First-principles data

| compound | case | theory | remark | result |
|---|---|---|---|---|
| reaction Cu(hfac)(cod)* → Cu(cyclo[CH2CH2CHCHCH2CHCHCH])(hfac)* + H* on Al-terminated θ-CuAl2(001) precovered with 13.7 H per nm² | 1.83 nm² cell, cod: 1,5-cyclooctadiene, hfac: hexafluoroacetylacetonate | r2SCAN+rVV10//rev-vdW-DF2 | the same calculation in rev-vdW-DF2 missed its lab check on clean surfaces' barriers; the surface itself rearranges; the layer rearranges into a higher form than its reference, and a lower one may exist; may include a further rebuilding of the surface; any barrier to entering the layer is left out | TS energy vs. gas-phase reactant -1.38 eV |
| CH3CH2I(ads) → CH3CHI(ads) + H(ads) on Ru(0001) with 1.3 nm⁻² of preadsorbed hexafluoroacetylacetonate | 1.59 nm² cell, hfac: hexafluoroacetylacetonate | RPBE//rev-vdW-DF2 | any barrier to entering the layer is left out; only an estimate, as no saddle converged; further bonds break past the saddle | TS energy vs. gas-phase reactant 0.42 eV |
| the reaction Rh(EtCp)(chd)* → Rh(EtCp)* + chd* on Rh(111) precovered with 1.3 (EtCp) per nm² | 1.57 nm² cell, chd: 1,3-cyclohexadiene | RPBE//rev-vdW-DF2 | a lower path may have been missed; only an estimate, as no saddle converged | TS energy vs. gas-phase reactant 4.60 eV |
| reaction Ir(cod)(Cp)* → Ir(cyclo[CCHCHCHCH])(cod)* + H* on Ir(211) precovered with 7.7 O per nm² | 1.82 nm² cell, cod: 1,5-cyclooctadiene | optB88-vdW//rev-vdW-DF2 | the same calculation in rev-vdW-DF2 missed its lab check on clean surfaces' barriers; the barrier may be too low, as DFT didn't follow the whole path; any barrier to entering the layer is left out | TS energy vs. gas-phase reactant -1.54 eV |
| the reaction SiH3N(CH3)2* → SiH2N(CH3)2* + H* on Si-terminated C54-TiSi2(111) precovered with 8.8 CH3 per nm² | 1.36 nm² cell | rev-vdW-DF2 | this method missed its lab check on clean surfaces' barriers; the barrier may be far too high, as the path may not begin at the reactant's lowest pose; the surface itself rearranges; the layer rearranges into a higher form than its reference, and a lower one may exist; may include a further rebuilding of the surface | TS energy vs. gas-phase reactant 0.72 eV |
| the reaction O2* → 2 O* on Si-terminated Mo3Si(110) precovered with 17.0 O per nm² | 1.35 nm² cell | RPBE//rev-vdW-DF2 | the layer has a lower arrangement that the search missed; the surface itself rearranges; counts from the reactant's rearranged layer; the search may have missed a lower arrangement of the layer; may include a further rebuilding of the surface; any barrier to entering the layer is left out | TS energy vs. gas-phase reactant -1.88 eV |
| CH3CH2OH* dissociation to CH2CH2OH* and H* on the Mo(110) surface at a Cp precoverage of 2.3 nm⁻² | lateral cell area: 1.75 nm² | RPBE//rev-vdW-DF2 | any barrier to entering the layer is left out | TS energy vs. gas-phase reactant 1.39 eV |
| Si2H6* → SiH3SiH2* + H* on Ni/Si-terminated NiSi(111) with 2.6 preadsorbed PF3 per nm² | lateral cell area: 1.16 nm² | r2SCAN+rVV10//rev-vdW-DF2 | the same calculation in rev-vdW-DF2 missed its lab check on clean surfaces' barriers; the layer rearranges into a higher form than its reference, and a lower one may exist; any barrier to entering the layer is left out | TS energy vs. gas-phase reactant -0.22 eV |
| the reaction SiH3Cl* → SiH2Cl* + H* on Si-terminated CoSi2(111) precovered with 1.3 iPr-amd per nm² | 1.49 nm² cell, iPr-amd: N,N'-diisopropylacetamidinate | optB88-vdW//rev-vdW-DF2 | the same calculation in rev-vdW-DF2 missed its lab check on clean surfaces' barriers; any barrier to entering the layer is left out; DFT didn't follow the whole path | TS energy vs. gas-phase reactant 0.25 eV |
| MoI4* → MoI3* + I* on Si-terminated tetragonal MoSi2(112) with 16.9 preadsorbed Si atoms/nm² | lateral cell area: 1.24 nm² | r2SCAN+rVV10//rev-vdW-DF2 | the same calculation in rev-vdW-DF2 missed its lab check on clean surfaces' barriers; the layer has a lower arrangement that the search missed; the surface itself rearranges; counts from the reactant's rearranged layer | TS energy vs. gas-phase reactant -3.40 eV |
| Ta(CH3)3Cl2* dissociation into Ta(CH2)(CH3)2Cl2* and H* on Si-terminated TaSi2(10-12) with 7.9 preadsorbed Cl atoms per nm² | lateral cell area: 1.53 nm² | RPBE//rev-vdW-DF2 | the surface itself rearranges; counts from the reactant's rearranged layer; the top may be too high, as its layer is in a higher form than the reactant's; may include a further rebuilding of the surface | TS energy vs. gas-phase reactant 3.45 eV |
| reaction Ru(C6H6)(chd)* → Ru(cyclo[CH2CHCHCHCHCH])(C6H6)* + H* on Al-terminated RuAl(100) precovered with 16.1 H per nm² | 1.61 nm² cell, chd: 1,3-cyclohexadiene | r2SCAN+rVV10//rev-vdW-DF2 | the same calculation in rev-vdW-DF2 missed its lab check on clean surfaces' barriers; any barrier to entering the layer is left out; DFT didn't follow the whole path | TS energy vs. gas-phase reactant 0.14 eV |
| cleavage of WBr5* into WBr4* + Br* on a tetragonal WSi2(112) slab terminated by Si and pre-covered by 4.8 CH3 per nm² | lateral cell area: 1.24 nm² | rev-vdW-DF2 | this method missed its lab check on clean surfaces' barriers; the surface itself rearranges; the layer rearranges into a higher form than its reference, and a lower one may exist; any barrier to entering the layer is left out | TS energy vs. gas-phase reactant -0.43 eV |
| reaction Ni(tmeda)Cl2* → Ni(tmeda)Cl* + Cl* on Al/Ni-terminated NiAl(110) precovered with 21.9 Ni per nm² | 1.64 nm² cell, tmeda: tetramethylethylenediamine | optB88-vdW//rev-vdW-DF2 | the same calculation in rev-vdW-DF2 missed its lab check on clean surfaces' barriers; further bonds break past the saddle | TS energy vs. gas-phase reactant -2.70 eV; transition-state destabilisation relative to the clean surface, both energies referenced to the gas (positive = less stable) -1.19 eV |
| reaction Sc(MeCp)3* → Sc(cyclo[C(CH2)CHCHCHCH])(MeCp)2* + H* on Al/Sc-terminated Al3Sc(111) precovered with 2.0 (MeCp) per nm² | lateral cell area: 2.03 nm² | optB88-vdW//rev-vdW-DF2 | the same calculation in rev-vdW-DF2 missed its lab check on clean surfaces' barriers; the surface itself rearranges; any barrier to entering the layer is left out | TS energy vs. gas-phase reactant -0.33 eV |
| Ta(CH3)3Cl2* → Ta(CH3)2Cl2* + CH3* on Al/Al3Ta(110) (Al-terminated substrate, 17.2 added Al/nm²) | lateral cell area: 1.4 nm² | RPBE//rev-vdW-DF2 | DFT didn't follow the whole path | TS energy vs. gas-phase reactant 1.44 eV |